Simulation summary

r2SCAN on r2SCAN+rVV10 geometries run on bare Pt(111) surface, surface Pt atom (bonded to 9 Pt, and to C of the adsorbate; 0.1 Å above the adsorbate-free surface's top heavy atom) beside intact adsorbed hexafluoroacetylacetone (enol), at a coverage of 0.94/nm² finished: initial-state Bader charge of Pt (no core hole) = 0.04 e, Bader charge of Pt with the core hole (hole charge included) = 0.08 e